Calculated properties

Within WC, the (111) surface of vacancy-ordered double perovskite Rb2TiCl6 [Fm-3m] (11.8 Å film) is found to have an ionization potential of 6.56 eV. Within PBE0, Ti3F6Br4Cl2 [C2/m, No. 12] is found to have a calculated band gap of 2.59 eV. The (010) surface plane of GeSi4C [Imm2, No. 44] (t_film = 3.6 Å) was studied in GGA-PBEsol, where its mean distance to the nearest neighbour equals 2.075 Å, its distance between the film's outermost nuclei equals 5.218 Å and its shortest distance between two atoms equals 1.806 Å. The (0001) surface plane of β-Si3N4 (t_film = 4.4 Å) was studied in GGA-PBE, where its ionization potential equals 5.84 eV. A (001) slab of NbC (t ≈ 9 Å, outermost Nb atoms replaced with In) was studied in GGA-PBE, where its work function equals 3.31 eV. Within BLYP, baddeleyite-type TaNO (remark: doubtful: it includes the strain energy of another functional's geometry) is found to have a formation energy of -2.11 eV/atom. Within LAK, MgMn6AlGa2As3 [P-6m2, No. 187] is found to have a magnetic moment of 1.15 μB/atom. Within MACE-MPA-0 (machine-learned potential), Zn substituting for Al (site 2 of 4) in AgAl [Pm] (1 in 16) is found to have a substitution energy of 0.07 eV. CuSeO4 [Cmcm] was studied in GGA-PBEsol, where its magnetic moment equals 0.17 μB/atom. InGaNAs [R3m, No. 160] was studied in PET-MAD-S 1.6 (machine-learned potential), where its bulk modulus equals 76 GPa. TiSn3O8 [R-3, No. 148] was studied in MACE-MPA-0 (machine-learned potential) (remark: doubtful: the cell and its end members may not have kept one structure), where its energy of mixing from SnO2 and TiO2 in the Pa-3 structure equals 1.429 meV/atom. Within PW91, the (101) surface of tetragonal TlSe [I4/mcm] (10.8 Å film) (remark: doubtful: it includes the strain energy of another functional's geometry) is found to have a surface energy of 0.28 J/m2.